Computed values

Compound	Symmetry	Method	Maximum Stoner product Iχ_0
Cr3Si-type NiV3	-	linear response in LDA	0.73
Ir2Y2Ge	C2/c, No. 15	linear response in LDA	0.40